Simulation summary

With r²SCAN, we obtain for IrKO6Pu (C2/m) a m(Ir) of -0.37 μB.
Calculations on Sr7LaFe8O24 (Pm-3m) with r2SCAN+U yield a m(Fe) of 3.56 μB.
With r²SCAN, we obtain for FeSiZr (Pnma) a m(Zr) of -0.13 μB and a m(Fe) of 2.35 μB.
Calculations on CrK2N4P (I-4) with r²SCAN yield a m(Cr) of 0.97 μB and a m(N) of -0.06 μB.